Calculations on the band of the Hf-O stretch of OH bonded to Hf (mixed with the bend of OH bonded to Hf and Si; the 2nd highest in wavenumber of 3 such; one mode per cell) at the reacting site after the step O-Hf(C5H5)(OH)2* + H2O → O-Hf(OH)3* + CpH (earlier: HfCp(NMe2)3 binds at O-H and loses NMe2 as HNMe2, then H2O replaces the grafted group's NMe2 with OH, releasing HNMe2 (twice)) on α-cristobalite SiO₂(101) with a single-silanol density of 4.9 nm⁻² (1.6 nm² cell) with r2SCAN+rVV10 (remark: the product may have lower forms) yield an avg. bond length (stretching bonds) of 1.981 Å and a longitudinal Cartesian force constant between the bonded atoms of 18.6 eV/Å².